Simulation summary

ordered NiGe0.25Si0.75 [Pm] / r2SCAN / real part of the dielectric constant at a wavelength of 633 nm: 7.2 / imaginary part of the dielectric constant at a wavelength of 633 nm: 22
shandite-type Ni3Sn2S2 [R-3m] / r2SCAN / real part of the dielectric constant at a wavelength of 633 nm: -1.6 / imaginary part of the dielectric constant at a wavelength of 633 nm: 17
Al2Pd3Pt4 [C2/m] / r2SCAN / real part of the dielectric constant at a wavelength of 633 nm: -8.8 / imaginary part of the dielectric constant at a wavelength of 633 nm: 28
HfScSi2 [Amm2] / r2SCAN / real part of the dielectric constant at a wavelength of 633 nm: 6.1 / imaginary part of the dielectric constant at a wavelength of 633 nm: 17
InPdSn [Fmmm] / r2SCAN / real part of the dielectric constant at a wavelength of 633 nm: -10 / imaginary part of the dielectric constant at a wavelength of 633 nm: 24
As2GaS3Sc6 [C2/m] / r2SCAN / real part of the dielectric constant at a wavelength of 633 nm: 2.9 / imaginary part of the dielectric constant at a wavelength of 633 nm: 11
Ca2Pt2Ag [C2/c] / r2SCAN / real part of the dielectric constant at a wavelength of 633 nm: 2.0 / imaginary part of the dielectric constant at a wavelength of 633 nm: 13
Ca3Mg7Zn4 [C2/m] / r2SCAN / real part of the dielectric constant at a wavelength of 633 nm: -17 / imaginary part of the dielectric constant at a wavelength of 633 nm: 9.8
N2Sr [I4/mmm] / r2SCAN / real part of the dielectric constant at a wavelength of 633 nm: -8.7 / imaginary part of the dielectric constant at a wavelength of 633 nm: 10
Ti2Au8Al [Immm] / r2SCAN / real part of the dielectric constant at a wavelength of 633 nm: 1.8 / imaginary part of the dielectric constant at a wavelength of 633 nm: 20
Ca2PtY [P4mm] / r2SCAN / real part of the dielectric constant at a wavelength of 633 nm: -10 / imaginary part of the dielectric constant at a wavelength of 633 nm: 9.7
Ir3Zn8 [C2/m] / r2SCAN / real part of the dielectric constant at a wavelength of 633 nm: 0.72 / imaginary part of the dielectric constant at a wavelength of 633 nm: 19